With BEEF-vdW, we obtain for a neutral vacancy on the P sublattice (next to 4 Al) in GaAl4P2As3 (space group Imm2) (30-atom cell) a net spin moment of the cell of 1 μB and a largest spin moment on one atom of 0.039 μB.
With WC, we obtain for Ge at the O position in barium tungstate (space group C2/c) (1 in 16) (remark: doubtful: it includes the strain energy of another functional's geometry) a substitution energy of 7.37 eV.
Calculations on Cs3Rb2AuBiSb (space group R3m) with r2SCAN meta-GGA yield a bulk modulus of 15 GPa.
Calculations on neutral Ga on the Al site (site 3 of 3) in Co6GaAl5 (space group Cmmm) (36-atom cell, from the pure elements) with SevenNet-0 (machine-learned potential) yield a formation energy of 0.66 eV.
With HSE06 hybrid DFT, we obtain for Hf at the Ta position (site 2 of 2) in SrTa4O11 (space group P6322) (1 in 8) (remark: doubtful) a substitution energy of 1.22 eV.
With HSE06 hybrid DFT, we obtain for a (001)-oriented TiGa2 surface (space group I41/amd) (12.1 Å film) a work function of 4.07 eV.
With DFT (PBEsol), we obtain for Ti2WAl (space group P4/mmm) a density of states within about 0.2 eV of the Fermi level of 0.597 states/eV per atom, a mean Fermi velocity of 3.933 10⁵ m/s, a shear modulus (Hill average) of 78.42 GPa, a Young's modulus (Hill average) of 201.0 GPa, an elastic constant C11 of 253.8 GPa and an elastic constant C12 of 118.5 GPa.
Calculations on a neutral Fe vacancy (site 4 of 6) in MnFe14Zn (space group Cmmm) (32-atom cell, from the pure elements) with MACE-MPA-0 (machine-learned potential) yield a formation energy of 2.08 eV.
Calculations on a (101)-oriented LaPd4In2 surface (space group I4/mmm) (4.4 Å film) with OFR2 yield a work function of 4.31 eV.
With optB88-vdW, we obtain for a neutral vacancy on the N sublattice (4-fold site) in BaTiN2 (space group P4/nmm) (32-atom cell, from the pure elements) (remark: doubtful: it includes the strain energy of another functional's geometry) a formation energy of 3.08 eV.
Calculations on ScGa3Al2N6 (space group P2) with HSE06 hybrid DFT yield a median energy of the optical transitions of 8.400 eV.
With r2SCAN+D3(BJ)-ATM+SOC, we obtain for NbMo3N4 (space group P3m1) a density of states within about 0.4 eV of the Fermi level of 0.349 states/eV per atom.
With MACE-MPA-0 (machine-learned potential), we obtain for Al at the Sn position in lead metastannate (space group R-3) (1 in 8) (remark: doubtful: it relaxed to a cell whose proportions differ from the given one's by over 8%) a substitution energy of -2.27 eV.
With DFT (PBEsol), we obtain for a neutral Ti vacancy in Ti2NAs (space group P63/mmc) (32-atom cell, from the pure elements) a formation energy of 3.69 eV.
With DFT (PBEsol), we obtain for a neutral In vacancy in YInAl2N4 (space group I-4) (40-atom cell, from the pure elements) a formation energy of 5.60 eV.
Calculations on a (100)-oriented YNi2SiP surface (space group I4mm) (7.7 Å film) with HSEsol (remark: doubtful: it includes the strain energy of another functional's geometry) yield a surface energy of 2.01 J/m2.
With HSE03+SOC, we obtain for a (110)-oriented MgLaAgIn surface (space group F-43m) (12.9 Å film) (remark: doubtful: it includes the strain energy of another functional's geometry) a surface energy of 0.83 J/m2.
Calculations on Na at the Nb position in Heusler NbCo2Al (space group Fm-3m) (1 in 8) with DFT (PBEsol) yield a substitution energy of 2.40 eV.
With MS1, we obtain for a sheet of magnesium iodide (space group R-3m) (1 layer) an electron effective mass of 0.40 m_e.
With r2SCAN meta-GGA, we obtain for In at the Sn position (site 7 of 8) in Sn8Ge3Si5 (space group Pm) (1 in 16) a substitution energy of 0.00 eV.
Calculations on Bi at the Te position (site 2 of 6) in CsSiTe3 (space group Cc) (1 in 24) with r2SCAN meta-GGA yield a net spin moment of the cell of 1 μB and a largest spin moment on one atom of 0.314 μB.
Calculations on a sheet of silicon monotelluride (space group R-3m) (1 layer) with rVV10 yield a cleavage energy of 0.39 J/m2.
Calculations on Cd at the In position in IGZO (space group R3m) (1 in 4) with r2SCAN meta-GGA yield a net spin moment of the cell of 1 μB and a largest spin moment on one atom of 0.152 μB.
Calculations on a neutral C interstitial in MgTi2Pt2 (space group P4/mbm) (30-atom cell, from the pure elements) with MACE-MPA-0 (machine-learned potential) yield a formation energy of 0.44 eV.